Simulation summary

At the r²SCAN level, cleavage along the (110) plane of Si₂N₂O (Cmc2₁) (sinoite structure, axes c < b < a, cut between atomic planes 1.47 Å apart, N-terminated on both sides) (remark: on a k-mesh that may miss the band edges) shows a calculated band gap of the widely separated, unrelaxed cleaved halves of 1.15 eV. According to optB86b-vdW on r2SCAN geometries, vacancy-assisted Fe migration in NbSi₂ (niobium silicide) (P6₂22) (on the Nb sublattice, in a pair with one Nb vacancy) (remark: not checked against measurements) has a binding energy of the solute–vacancy pair (positive values mean binding) of 0.30 eV. At the HSE06 level, a S_O-V_O pair in baddeleyite-type HfO₂ (at O sites with 3 Hf neighbors (average 2.08 Å) and 3 Hf neighbors (average 2.08 Å), spin moment 0 μB in the +2 charge state and 1 μB in the +1 charge state, with the +1 charge state in a metastable structure) (remark: it has rearranged away from the named sites) shows a mass-weighted structural difference ΔQ = (Σ m_i ΔR_i²)^½ between charge states +2 and +1 of 4.16 amu^½ Å and a ΔR_max between charge states +2 and +1 of 0.29 Å. According to r2SCAN ΔSCF on HSE06 geometries, a Si atom (bonded to 1 O at 1.69 Å and 3 Si at 2.34 to 2.54 Å; 1.3 Å from the defect's centre; 0.5 Å into the Si from the Si/SiO2 interface at the channel's lower face) at an O vacancy (charge 0; 0.2 Å into the Si from the Si/SiO2 interface at the channel's lower face) in a stack of HfO₂ on SiO₂/Si(001) (remark: atoms' shifts narrowly missed their lab check; one small model of the interface; the frozen core made Si's shifts 12% too large in test molecules) has a Si 2p core-level shift relative to the same atom in the defect-free structure of -0.68 eV. According to HSE06 on r2SCAN+rVV10 geometries, polar orthorhombic (Pca21) HfO₂ with Er on 6.25% of the cation sites and compensating vacancies on 1.56% of the O sites (+2% biaxial strain relative to the polar phase's (001) plane, lowest-energy orientation for this phase, one Hf₃₀Er₂O₆₃ SQS cell) (remark: not checked against measurements; 4f levels left out) has a calculated band gap E_g (counting any defect levels) of 5.0 eV. According to CCSD(T)//ωB97X-D3(BJ), the gas-phase ion-pair formation e⁻ + SiF3(NHtBu) → SiF3⁻ + NHtBu⁺ (rearranged) + e⁻ (remark: not checked against measurements) has a thermodynamic energy threshold E_thr at 0 K of 7.58 eV. According to HSE06, the point defect S_C in C (Fd3̄m) (net magnetization 1 μB (q = +1), 0 μB (q = 0)) (remark: such values missed their lab check) has a Franck–Condon energy E_FC in final charge state +1, from the ground-state geometry of initial charge state 0 of 0.56 eV, a Huang–Rhys factor on the q = +1 potential energy surface, starting from the q = 0 structure of 10, an effective vibrational quantum ħΩ at charge +1 along the generalized coordinate Q between charge states +1 and 0 of 55 meV, a Franck–Condon energy E_FC in final charge state 0, from the ground-state geometry of initial charge state +1 of 0.56 eV, a Huang–Rhys factor on the q = 0 potential energy surface, starting from the q = +1 structure of 8.5 and an effective vibrational quantum ħΩ at charge 0 along the generalized coordinate Q between charge states +1 and 0 of 66 meV. At the r2SCAN with HSE06 band edges level, a Bi substitutional on Al in cubic ordered AlSb₀.₁₂₅As₀.₈₇₅ (#216) (ordered alloy, 16e Wyckoff site, 4-fold As coordination, average bond length 2.48 Å) (remark: spin-orbit coupling matters here, and is left out) shows a trap level E_t − E_v (+/0) of 0.73 eV and a donor ionization energy (+/0) of 0.93 eV. According to ωB97M-V/SMD//B3LYP-D4, the second transition state in the aqueous cleavage of the Si-N bond of Si(OSiH3)2(NH2)-NHSiH3 (a cluster model of silicon oxynitride) by HO2⁻ (keeping its O-O bond) (3 further explicit waters, etchant at 1 mol/L, associative path; at this point: H transfer) has a Si(central)–N(leaving) Wiberg index of 0.50, an IAO-derived charge of the silicon center of 1.76 e and an IAO charge on the leaving N of -1.07 e. According to HISS, interstitial oxygen close to the interface of m-HfO₂(001) with amorphous SiO₂ (6.3 Å into the monoclinic HfO2 from interface 1, bonded to 3 Hf + 1 O at charge +2, bonded to 3 Hf at charge -2) (remark: one site in one model; the same calculation in HSE06 missed its lab check) has an E(+2/0) − E_v, m-HfO₂ of 1.99 eV. At the r²SCAN level, an O atom (bonded to 2 In and 2 Zn; 3.69 Å from the defect) at an O vacancy (charge +2; the missing O was bonded to 1 In, 2 Ga and 1 Zn; nearest metals Zn at 2.2 Å, Ga at 2.3 Å, Ga at 2.4 Å, In at 2.5 Å and Zn at 3.4 Å) in amorphous oxide with a metal composition of In:Ga:Zn = 3:1:2 (remark: such values missed their lab check; a learned potential made the glass) shows an electric quadrupole coupling constant C_Q of the O-17 nucleus of -2.94 MHz and a quadrupole asymmetry parameter η of 0.80. According to harmonic transition-state theory on r2SCAN+rVV10//rev-vdW-DF2, the reaction Sc(CH3NCH2)* → Sc* + CH3NCH2* on Sc/Si-terminated ScSi(010) (axes c < a < b) (remark: the same calculation in rev-vdW-DF2 missed its lab check on barriers) has a base-10 logarithm of the forward reaction rate constant in s⁻¹ at 200 °C of -7.6, a base-10 logarithm of the forward reaction rate constant in s⁻¹ at 300 °C of -3.9, a base-10 logarithm of the forward reaction rate constant in s⁻¹ at 400 °C of -1.3 and a log10 k_b (s⁻¹ per site, unit coverages) at 300 °C of 11.1.